## 4H-SiC in P63mc, N on C's site next to a vacancy of C, 4H polytype, charge 0, Cs symmetry, atom: the defect's N, with 3 Si as neighbours
PBEsol at r²SCAN's lattice results
Einstein frequency along the stiffest axis (all other atoms fixed): 690 cm-1

## low quartz (SiO2), defect pair of a N-on-O substitution and a C-on-O substitution, charge 0, C1 symmetry, atom: the defect's N, with 1 C and 2 Si as neighbours
r²SCAN results
Einstein frequency along the stiffest axis (all other atoms fixed): 865 cm-1
second-highest vibrational wavenumber from the single-atom partial Hessian (all other atoms frozen): 805 cm-1
Einstein wavenumber along the softest principal axis (all other atoms fixed): 405 cm-1